HSE12s+SOC run on VNbHfSrO8 (Cm, monoclinic) finished: bulk modulus B = 58 GPa
r²SCAN+D3(BJ)-ATM run on Hg3SeTe2 (I-4m2) finished: average volume per atom = 33.0 Å3/atom
DFT-r2SCAN run on Hg2Cd3MgS6 (P3m1, trigonal), +1.6% uniaxial strain parallel to [11-20] finished: average volume per atom = 25.3 Å3/atom
r²SCAN+rVV10 run on Pd2PtHf (P4/mmm, tetragonal) finished: N(E) within ~0.2 eV of EF = 0.141 states/eV per atom
rMGGAC run on Ba2Sb (I4/mmm, tetragonal), -1% uniaxial strain parallel to [110] (remark: doubtful) finished: N(E) within ~0.2 eV of EF = 0.396 states/eV per atom
optB88-vdW+U run on vanadium ditelluride (P-6m2, hexagonal), (0001)-plane biaxial strain: -1% finished: highest spin magnetic moment among all atomic sites = 1.878 μB
WC run on Al3GaSb3As (Pmm2, orthorhombic), (100)-plane biaxial strain: +1.5% finished: calculated Eg (direct) = 0.333 eV
LDA+U run on MnPbBr2I2 (C2/m, monoclinic) finished: magnetization M = 0.83 μB/atom
DFT-r2SCAN run on Hf2Pt2TlSb (I-42d) (remark: without LO-TO splitting) finished: highest optical phonon frequency at Γ = 190 1/cm
PET-OMat-S (machine-learned potential) run on Al2GaAuCa (I4mm, tetragonal) finished: average volume per atom = 20.1 Å3/atom
optB88-vdW run on Cu2PbSrO2Te2 (P3m1, trigonal) finished: average volume per atom = 22.7 Å3/atom
DFT-r2SCAN run on SnV2 (I4/mmm, tetragonal), under an applied pressure of 9 GPa finished: N(E) within ~0.2 eV of EF = 0.617 states/eV per atom, average electron speed at the Fermi level = 3.456 10⁵ m/s
DFT-HSE06 run on Al4FeNi3 (P4/mmm, tetragonal) (remark: without LO-TO splitting) finished: highest optical phonon frequency at Γ = 402 1/cm
DFT-HSE06 run on AlSc2O (P63/mmc, hexagonal) finished: average volume per atom = 15.6 Å3/atom
DFT-r2SCAN run on CaPb2SnTe4 (P4/mmm) finished: a-axis length = 4.566 Å, unit-cell edge length c = 13.00 Å, density ρ = 6.640 g cm⁻³, mean NN distance = 3.228 Å, min. Ca–1NN distance = 3.228 Å, longest Ca–X distance (X = first-shell neighbor) = 3.254 Å
DFT-r2SCAN run on CsKLi2O2 (Cm) finished: electron effective mass = 0.49 m0
DFT-r2SCAN run on Au6BSn2 (Fm-3m, cubic) finished: N(E) within ~0.2 eV of EF = 0.296 states/eV per atom
PET-MAD-S 1.6 (machine-learned potential) run on Al2Ag2Sr (I4/mmm, tetragonal) finished: average volume per atom = 22.2 Å3/atom
HSE03 run on Mg2ScPd2 (C2/m) finished: calculated energy gap = 0.00 eV
HISS run on Ti4GeC2P (P-6m2, hexagonal), fixed Hf4GeC2P cell finished: calculated energy gap = 0.00 eV
DFT-HSE06 run on Cs2AgCl7 (I4/mmm), +2.4% uniaxial strain along [001] finished: calculated Eg (direct) = 1.867 eV
DFT-PBEsol run on PbRhCo2Y2 (C2/m, monoclinic) finished: mean Pb-site bond distance (CN = 6) = 2.620 Å
WC run on ScIn2AlN4 (R3m) finished: calculated energy gap = 1.52 eV
DFT-r2SCAN run on PdCr3N (Pm-3m, cubic) finished: N(E) within ~0.4 eV of EF = 1.217 states/eV per atom, ω_max(Γ) of the simulation cell = 680.9 1/cm
DFT-r2SCAN run on Al2BNP2 (Cm, monoclinic) finished: mh* (harmonic average over directions) = 0.393 m0
optB88-vdW run on Zn2SrSiAs (I4mm, tetragonal) finished: N(E) within ~0.2 eV of EF = 0.370 states/eV per atom
DFT-r2SCAN run on AlZn2Cd4 (I4/mmm, tetragonal), fixed Au4Zn2Al cell finished: mean NN distance = 2.692 Å, mean Cd-site bond distance (CN = 6) = 2.692 Å
DFT (LDA) run on CuAgSc2 (Cmcm, orthorhombic) finished: N(E) within ~0.2 eV of EF = 0.726 states/eV per atom
HSEsol run on Rh2MgSi (Fm-3m, cubic) finished: average volume per atom = 12.8 Å3/atom
OFR2 run on CuNiIr (I4mm, tetragonal) finished: average volume per atom = 12.1 Å3/atom
DFT-r2SCAN run on ordered W0.5Mo0.5Pt (I4/mmm, tetragonal) finished: density ρ = 18.28 g cm⁻³, mean NN distance = 2.714 Å, a-axis length = 3.838 Å, unit-cell edge length c = 8.263 Å, mean Pt-site bond distance (CN = 12) = 2.784 Å
DD-PBE0 run on GaZn2LiO4 (I-42m, tetragonal) finished: calculated Eg (direct) = 4.244 eV